Calculated properties

RPBE ΔSCF on r²SCAN+rVV10 geometries gives a surface Mo atom (bonded to 10 Mo, and to 2 Cl of the adsorbate; 0.1 Å above the adsorbate-free surface's top heavy atom) beside the adsorbed product of the step MoCl5 → MoCl4* + Cl* on bare Mo(110) surface (coverage 0.89 × 10¹⁴ cm⁻²) (remark: its lab check passed, but had no case like this; the product may have lower forms) a core-level Mo 3d5/2 binding energy (from the Fermi level, calibrated to one measured line) of 227.73 eV and a core-level Mo 3d5/2 binding-energy shift (relative to the substrate's own line) of -0.16 eV.